Simulation summary

| compound | space group | system | functional | remark | mean distance between the Al site and its first-shell neighbors [angstrom] |
|---|---|---|---|---|---|
| Al$_6$NPAs$_4$ | Pm, monoclinic | - | DFT-r2SCAN | - | 2.330 |
| Al$_4$NP$_2$As | Pm, monoclinic | using the Ga$_4$NP$_2$As cell parameters | DFT-PBEsol | doubtful: the result may have an error that comes from the set-up or the analysis | 2.238 |
| Al5N3As2 | C2 | - | DFT-r2SCAN | - | 1.955 |
| Al$_6$NP$_3$As$_2$ | Pm, monoclinic | - | DFT-r2SCAN | - | 2.300 |
| Al2BNP2 | Cm | - | DFT-r2SCAN | - | 1.954 |
| Al$_5$N$_2$As$_2$Sb | Cm, monoclinic | - | DFT-r2SCAN | - | 2.150 |
| La$_2$PdPtAl$_2$N$_2$ | P2$_1$/m, monoclinic | - | DFT-r2SCAN | - | 1.862 |
| InAl3O6 | C2/m | - | DFT-r2SCAN | - | 1.872 |